Formula & Symmetry & System & Method & Result & observed \\
\hline
3R-molybdenum diselenide & R3m & [0001] axis strained uniaxially by -1% & LDA & harmonic mean of the directional hole effective masses 0.976 m_0 & MoSe2 (phase not stated): hole mass = 0.67 m_e (monolayer, spin-resolved, lighter of two spin-split valence bands) \\
V2MoS6 & P-1 & on the lattice of V2MoSe6 & r2SCAN+rVV10 & avg. NN distance rNN 2.307 Å; average distance from the S site to its 3 nearest neighbors 2.406 Å & - \\
HgMg4Se2Te3 & R3m & - & r²SCAN & E_form -1.00 eV atom⁻¹ & - \\
Ni3AuZn & C2/c & - & PBEsol & computed band gap Eg 0.00 eV & - \\
Mg7Sn & P-6m2 & - & HSE06 & mean atomic volume 22.7 Å^3/atom & - \\
Sc3Ni2Cd & P4/mmm & - & PET-OMat-S (machine-learned potential) & E_form -0.44 eV atom⁻¹ & - \\
Al6CoGa2 & P-62m & - & WC & computed band gap Eg 0.00 eV & - \\
ecandrewsite (zinc metatitanate) & - & - & HSE06 & mean atomic volume 10.4 Å^3/atom & - \\